compound & space group & functional & enthalpy of mixing ΔH_mix from the I212121 end members CuBSSe and CuBSTe [meV per atom] \\
\hline
ordered CuBSTe0.5Se0.5 & No. 5 & SOGGA & 8.093 \\